DFT results

With r²SCAN on r²SCAN+rVV10 geometries, we obtain for a free-standing (001) film of 6 cation layers cut from polar orthorhombic (Pca21) ZrO2 (polar axis c, 1×2 cell, with 2 × (OH⁻ added on the positive face and H⁺ added on the negative face), doped with 1 Ba for Zr and 1 O vacancy per 53 Å² cell, dopants in the outermost cation layer at the polarization's negative face) (remark: not checked against measurements; includes a lasting rearrangement of the host; sensitive to the arrangement of H) a change on doping in the vacuum-level step (polarization's positive face minus polarization's negative face) of -0.57 eV.
With harmonic transition-state theory on optB88-vdW//rev-vdW-DF2, we obtain for the decomposition of *(CH3)2NNH2 to *N(CH3)2 and *NH2 on CH2CHCH2-modified Ru(0001) (CH2CHCH2 coverage 2.9 nm⁻²) (1.02 nm² cell) (remark: the same calculation in rev-vdW-DF2 missed its lab check on clean surfaces' barriers; any barrier to entering the layer is left out; may be too fast, as any rise to the separated fragments isn't counted) a log10 of the reaction probability per collision from the gas (300 °C, if the layer doesn't block it) of 0.0.